Simulation summary

* alpha-alumina, complex of a F-for-O substitution and a N-for-O substitution (F(O)–N(O)), q = -1, S = 1/2, approximately C1 symmetry: HSE (remark: this charge is never the stable one) spin population summed over all Al atoms 0.51 electrons, spin population summed over all F atoms 0.15 electrons, spin population summed over all N atoms 0.02 electrons, spin population summed over all O atoms 0.33 electrons
* AlN (aluminum nitride), complex of a Li-for-Al substitution and interstitial H (Li(Al)–H(i)), spin-1/2 center with charge 0, near-Cs symmetry: r²SCAN on HSE06 geometries spin population summed over all Al atoms 0.00 electrons, spin population summed over all H atoms 0.00 electrons, spin population summed over all Li atoms 0.03 electrons, spin population summed over all N atoms 0.97 electrons
* HfZrO4 (HZO) in #7, complex of an Al-for-Hf substitution and a Ga-for-Hf substitution (Al(Hf)–Ga(Hf)), polar orthorhombic phase, alternating Hf/Zr (001) layers, charge state -1, S = 1/2, approximately C1 symmetry: DD-PBE0 on HSE06 geometries (remark: this charge is never the stable one) spin population summed over all Al atoms -0.01 electrons, spin population summed over all Ga atoms 0.00 electrons, spin population summed over all Hf atoms 0.00 electrons, spin population summed over all O atoms 1.02 electrons, spin population summed over all Zr atoms -0.01 electrons